DFT results

SrCoIn5 [P4/mmm]
functional: r²SCAN
density of states at the Fermi level: 0.36 per eV per atom

CoAgF$_{3}$ [R-3c]
functional: HSE
computed energy gap: 3.0 eV